At the HSE06 ΔSCF on r2SCAN+rVV10 geometries level, a surface In atom (bonded to 4 O; 1.1 Å below the surface's top heavy atom) of bare amorphous InGaZnO4 (remark: its lab check passed, but had no case like this; one small patch, and a learned potential made the glass; its calibration, in a metal, may not carry over) shows an In 3d5/2 BE (vs. E_vac, one-point calibration to experiment) of 450.31 eV.
According to PBEsol ΔSCF on r2SCAN+rVV10 geometries, a surface In atom (bonded to 3 O and 3 F; 1.9 Å below the surface's top heavy atom; one of 3 alike) of fluorinated bixbyite In2O3(111) at a coverage of 10.1 F atoms nm⁻² (remark: its lab check passed, but had no case like this; one of several forms of this termination; its calibration, in a metal, may not carry over) has an In 3d5/2 BE (vs. E_vac, one-point calibration to experiment) of 451.15 eV.